| Crystal | Symmetry | System | Functional | Remark | Result |
|---|---|---|---|---|---|
| amorphous mixed oxide of indium, gallium and zinc in the atomic proportions 1:3:6 | - | O atom (bonded to 1 Ga and 2 Zn; 2.56 Å from the defect) at an O vacancy holding one H (charge -1; as H on metal; the missing O was bonded to 2 Ga and 1 Zn; nearest metals Ga at 1.7 Å, Zn at 1.9 Å, Ga at 2.5 Å, Zn at 3.2 Å and Ga at 3.3 Å) | DFT-r2SCAN | such values missed their lab check; a learned potential made the glass; it may ionize in a larger cell; metals trap two of the electrons, and in HSE06 such forms are almost never as stable as charge +1; the sign means little, as η is near 1 | quadrupole coupling C_Q of ¹⁷O -3.13 MHz; field-gradient asymmetry η 0.95 |
| cubic ordered In0.25Al0.75As | P-43m, cubic | Sr(In), an ordered alloy | DFT-r2SCAN | this charge state isn't settled | Bader charge of the Sr atom (defect charge +1) 1.42 e |
| amorphous mixed oxide of indium, gallium and zinc in the atomic proportions 1:3:2 | - | O atom (bonded to 3 Ga; 3.07 Å from the defect) at an O vacancy (charge 0; the missing O was bonded to 3 Ga; nearest metals Ga at 1.6 Å, Ga at 2.5 Å, Zn at 2.6 Å, Ga at 2.6 Å and Ga at 3.3 Å) | DFT-r2SCAN | such values missed their lab check; a learned potential made the glass | quadrupole coupling C_Q of ¹⁷O 5.54 MHz; field-gradient asymmetry η 0.49 |
| hydroxylated α-cristobalite SiO2(101) with 4.9 single silanols per nm² | - | reaction O-H* + SiHCl3 → O-SiHCl2* + HCl (first ligand exchange), 1.63 nm² cell | RPBE//r²SCAN+rVV10 | r2SCAN+rVV10 missed its lab check on barriers | activation barrier (largest rise from a minimum to a saddle) 0.96 eV; reverse barrier (largest rise from a minimum to a saddle) 1.23 eV |
| hexagonal molybdenum phosphide | P-6m2, hexagonal | vacancy-mediated migration of Nb, on Mo's site, paired with a vacancy of Mo | RPBE on r²SCAN geometries | not checked against measurements; a structure wasn't relaxed in its final electronic state; activation energies built on it missed their lab check | migration barrier (within the (001) plane) 3.89 eV; upper bound on the migration barrier (in all three dimensions) 5.13 eV; top of the highest hop in which the guest moves (above the lowest guest-vacancy pair) 3.65 eV |
| Si(100)-2×1 slab with the dangling bond of every dimer atom saturated by one H | - | reaction Si-H* + Zr(NMe2)4 → Si-NMe2* + ZrH(NMe2)3 (ligand's swap with surface hydrogen), 1.18 nm² cell | transition-state theory on rev-vdW-DF2//r²SCAN+rVV10 | not checked against measurements; the products lie above the transition state | log10 of the rate constant of crossing the barrier in s⁻¹ (from the adsorbed state, 100 °C) 3.6; log10 of the rate constant of crossing the barrier in s⁻¹ (from the adsorbed state, 200 °C) 5.4; log10 of the rate constant of crossing the barrier in s⁻¹ (from the adsorbed state, 300 °C) 6.6; log10 of the rate constant of crossing the barrier in s⁻¹ (from the adsorbed state, 400 °C) 7.5 |
| one Ta atom on free-standing pristine monolayer h-BN, at 2% biaxial tension | - | - | RPBE on r²SCAN+rVV10 geometries | not checked against measurements; assumes that the spin changes freely | barrier to pass through the sheet from where it lands 3.41 eV |
| hydroxyl-covered anatase TiO2(001) with a terminal OH density of 4.7 × 10¹⁴ cm⁻² | - | Ti atom (in F3Ti; bonded to 3 F, and to 2 O of the surface) of the adsorbed product of the step O-H* + TiF4 → O-TiF3* + HF, coverage 0.78 per nm² | r²SCAN ΔSCF on r²SCAN+rVV10 geometries | its lab check passed, but had no case like this; the real surface's full reconstruction is left out; the product may have lower forms; less sure for a transition metal in a compound | initial-state part of the Ti 2p3/2 shift (relative to the substrate's own line) -0.49 eV |
| pristine C54 TiSi2(001) | - | surface Si atom (bonded to 2 Si and 4 Ti, and to B of the adsorbate; level with the adsorbate-free surface's top heavy atom) beside intact adsorbed BH3, coverage 0.64 per nm² | r²SCAN on r²SCAN+rVV10 geometries | the thin slab distorts; the surface is metastable, as it has a lower form; a bond of the surface opens | Bader charge of Si (ground state) -0.05 e; Bader charge of Si (with the core hole, counting its charge) -1.15 e |
| the gas-phase reaction Ru(cyclo[CHCHCHCHN])(EtCp) + Si(CH3)(OSiH3)3 → Ru(cyclo[CHCHCHCHN])(CH3) + Si(OSiH3)3(cyclo[C(CH2CH3)CHCHCHCH]) | - | second reactant: a molecular model of a methyl; surface modeled: a low-k organosilicate | ωB97X-D3(BJ) | - | transition-state entropy at 298 K and 1 bar (relative to the separated reactants, singlet path, step 2 of 2) -233.8 J/(mol K); zero-point contribution to the transition-state enthalpy (relative to the separated reactants, singlet path, step 2 of 2) 4.2 kJ/mol |
| VSi2 | P6222 | interstitial B, most stable site, B next to 4 Si and 4 V | DFT-r2SCAN | - | vibrational energy ħω of B in the fixed host (lowest of three modes) 68 meV; vibrational energy ħω of B in the fixed host (middle of three modes) 90 meV; vibrational energy ħω of B in the fixed host (highest of three modes) 94 meV |
| the gas-phase ligand exchange Co(acac)2 + BCl3 → Co(acac)Cl + BCl2OC(CH3)(CHC(CH3)(O)) | - | acac: acetylacetonate | PW6B95-D3(BJ)//ωB97X-D3(BJ) | not checked against measurements | transition-state enthalpy at 298 K (relative to the separated reactants, quartet path, step 2 of 2) -30.1 kJ/mol |
| diamond-cubic Ge | Fd-3m | Mn on Ge's site, at the measured lattice, charge -1, spin 2, about Cs symmetry, nucleus: Ge with 3 Ge at 2.42 to 2.46 Å and 1 Mn at 2.46 Å, 2.46 Å from the atom with the most spin, mean of 2 alike | DD-PBE0 on HSE06 geometries | the isotropic part lacks core polarization | isotropic ⁷³Ge hyperfine coupling a 4.25 MHz; axial ⁷³Ge hyperfine coupling b (A∥ = a + 2b) 0.50 MHz |
| ferroelectric orthorhombic hafnium oxide | - | (V(O) + Si(Hf)) complex, charge -1, spin 1/2, on the O site with 3 Hf at a mean 2.10 Å, about C1 symmetry, nucleus: Si with 2 O at 1.74 to 1.75 Å, part of the defect and with the most spin | PBEsol on HSE06 geometries | the electron may be partly the host's own | net spin on the atom (in its Voronoi cell) 0.443 electrons |
| short-circuited capacitor of tetragonal P4mm BaTiO3 (001) between a SrO-terminated SrRuO3(001) bottom electrode and an Ir(001) top electrode | - | 17 cation planes thick, ending in TiO2, cubic perovskite SrRuO3 and fcc Ir strained to fit the film, abrupt single-domain model, polarized away from the top interface, reached by spontaneous reversal from the opposite polarity | RPBE on r²SCAN+rVV10 geometries | the same calculation in HSE06 missed its lab check; sensitive to spin; a band edge is near the Fermi level in r2SCAN+rVV10, so carriers may spill into the film | electron barrier (interface that the polarization points away from) 0.35 eV; electron barrier (interface that the polarization points toward) 0.06 eV; hole barrier (interface that the polarization points away from) 1.56 eV; hole barrier (interface that the polarization points toward) 1.84 eV |
| Mo(C6H6)2 adsorbed on Mo(321) precovered with 10.8 O per nm² | - | 1.67 nm² cell | RPBE//rev-vdW-DF2 | the same calculation in rev-vdW-DF2 missed its lab check on clean surfaces; includes a transfer of charge that depends on the cell, and is probably overstated; an adsorbed state may be short-lived; it may split as it lands | adsorption energy (negative if bound) -0.38 eV |
| cubic zirconium nitride | Fm-3m, cubic | bound O–vacancy pair, with the vacancy on the N site,, O next to 6 Zr, including the vacancy's formation, O taken from H2O with release of H2, removed N referred to the pure element | DFT-r2SCAN | not checked against measurements | solution energy (without zero-point energy) 1.08 eV; solution energy (with zero-point energy) 0.84 eV |
| H_O in a-InTaO (In:Ta = 5:1) | - | mean over sites | HSE06 (relaxed in HSE06) | a learned potential made the glass; not checked against measurements; the RPA puts such levels lower in energy; single trapped electrons weren't searched, and may be lower in hybrids; at some sites another trap is over 1 eV lower | transition level below conduction band (+1/-1) -0.63 eV; transition level below conduction band (+1/-1, after any downhill hop at each charge) -0.77 eV |
| unpassivated tetragonal W2N(001) slab with the β-Mo2N structure | - | ordered monolayer of the thiol C10H5F17S (R-SH → RS* + ½ H2, R = 1H,1H,2H,2H-perfluorodecyl), 2.18 molecules per nm², 2 per cell | BEEF-vdW on rev-vdW-DF2 geometries | this kind of calculation missed its lab check; such changes were mostly too negative | change in work function on coating -0.37 eV |
| gaseous PtO3 | - | name: platinum trioxide | binary-encounter-Bethe (BEB) theory on G0W0 levels//ωB97X-D3(BJ) | not checked against measurements | peak total electron-impact ionization cross section 9.39 Å²; electron energy at the peak of the ionization cross section 96 eV |
| In-Ga-O in the amorphous phase (In:Ga at. ratio 1:5) | - | Ga atom (bonded to 4 O; 3.55 Å from the defect) at an O vacancy holding two H (charge +2; as one H on metal and a hydroxyl; the missing O was bonded to 1 In and 2 Ga; nearest metals Ga at 1.8 Å, Ga at 1.9 Å, In at 2.3 Å, Ga at 3.1 Å and Ga at 3.3 Å) | LAK on r²SCAN geometries | such values missed their lab check; a learned potential made the glass | quadrupole coupling C_Q of ⁷¹Ga -25.7 MHz |
| [Mn(C2H7O7P2)(H2O)4]+ (solvent: water) | - | octahedral, sextet, ligand bound by 2 phosphoryl O, protonated at alcohol O and phosphoryl O ×3; ligand, in any protonation state: 1-hydroxyethane-1,1-diphosphonate | ωB97M-V/SMD//B3LYP-D4 with no outer waters | - | HOMO energy -9.532 eV; LUMO energy (may be a diffuse state) 0.417 eV; continuum solvation energy -375.1 kJ/mol; dipole moment (about the center of mass) 19.23 D |
| gaseous TaOCl2 | - | name: dichlorooxotantalum | G0W0@ωB97X-D3(BJ)//ωB97X-D3(BJ) | not checked against measurements | binding energy of occupied level 1 (counted from the highest, with levels of like energy grouped) 9.2 eV; binding energy of occupied level 2 (counted from the highest, with levels of like energy grouped) 12.1 eV; binding energy of occupied level 3 (counted from the highest, with levels of like energy grouped) 12.4 eV; binding energy of occupied level 4 (counted from the highest, with levels of like energy grouped) 12.7 eV; binding energy of occupied level 5 (counted from the highest, with levels of like energy grouped) 13.0 eV; binding energy of occupied level 6 (counted from the highest, with levels of like energy grouped) 13.1 eV |
| polar orthorhombic ZrO2 (space group 29) with cation-site Er at 6.25% and compensating O vacancies on 1.56% of the O sublattice | - | (111) film at -2% biaxial strain, one quasi-random Zr30Er2O63 cell, uniform polarization reversal through the tetragonal structure | HSE06 on r²SCAN+rVV10 geometries | not checked against measurements | switching barrier 25.4 meV per formula unit |
| zinc-blende gallium arsenide | - | C(i), net spin 2 μB at charge 0 and 1 μB at charge -1 | DFT-r2SCAN | the spin is unsure; such energies were too low in their lab check | vertical photoionization energy (electron release from charge -1) 0.48 eV; vertical emission energy if radiative (hole capture at charge -1) 0.48 eV |
| amorphous phase of GeSe2 | - | reaction Ge-Se + H2O → Ge-OH + H-Se of one molecule with one Ge-Se bond, at one 2.39 Å bond picked as typical, with the attacked Ge bonded to 4 Se, and the leaving Se to 2 Ge at an angle of 78° to the bond | PBE0-D3(BJ) on r²SCAN+rVV10 geometries | a learned potential made the glass | calculated gap of the cell at Γ (before the molecule comes) 2.39 eV; calculated gap of the cell at Γ (with the molecule beside it, before it reacts) 2.43 eV; calculated gap of the cell at Γ (in the product) 2.34 eV |
| the reaction NiCl* → Ni* + Cl* on Al-terminated Ni2Al3(10-11) | - | - | r²SCAN+rVV10//rev-vdW-DF2 | this method puts whole depositions too far uphill | reaction energy (each species adsorbed separately) 0.29 eV |
| gaseous Hf(vinyl)(NMe2)3 | - | name: tris(dimethylamido)(vinyl)hafnium | ωB97X-D3(BJ) | - | Hirshfeld charge on the Hf atom 0.68 e; Hirshfeld charge on the vinyl ligand -0.25 e; Hirshfeld charge on each dimethylamido ligand -0.13 e |
| NiCp(NO) adsorbed on Si-terminated NiSi2(111) precovered with 2.6 N(CH3)2 per nm² | - | 1.15 nm² cell | RPBE//rev-vdW-DF2 | the same calculation in rev-vdW-DF2 missed its lab check on clean surfaces | adsorption energy (negative if bound) 0.64 eV; change in adsorption energy from the clean surface (positive if weaker) 0.84 eV |
| hydroxylated monoclinic ZrO2(001), with 7.5 bridging OH per nm² | - | etch step *Zr + *OH + HI(g) → *Zr-I + H2O(g) (HI turning OH into H2O), 1.07 nm² cell | r²SCAN+rVV10 | - | highest occupied level of the slab (before the step, relative to vacuum) -7.10 eV; lowest unoccupied level of the slab (before the step, relative to vacuum) -2.71 eV; change in the cell's outward dipole (at the transition state, from the surface before the step) -0.13 e Å |
| bare (110) face of InP | - | C atom (in C6H18N3Sn; bonded to 3 H and N; C-N 1.48 Å; one of 2 alike) of reacted Sn(NMe2)4 (split into C6H18N3Sn (on In) and C2H6N (on P)), coverage 0.68 per nm² | PBEsol ΔSCF on r²SCAN+rVV10 geometries | not checked against measurements; other products may be lower | core-level C 1s binding-energy shift (relative to C bonded to 3 H and N in gaseous Sn(NMe2)4) -0.69 eV |
| InGaZnO4 (amorphous) | - | O atom (bonded to 1 In, 1 Ga and 1 Zn; 2.62 Å from the defect) at an O vacancy holding one H (charge -1; as H on metal; the missing O was bonded to 1 In, 2 Ga and 1 Zn; nearest metals Ga at 1.5 Å, Zn at 1.7 Å, In at 2.4 Å, Ga at 2.5 Å and Ga at 2.9 Å) | DFT-r2SCAN | such values missed their lab check; a learned potential made the glass; it may ionize in a larger cell; metals trap two of the electrons, and in HSE06 such forms are almost never as stable as charge +1 | quadrupole coupling C_Q of ¹⁷O 5.39 MHz; field-gradient asymmetry η 0.17 |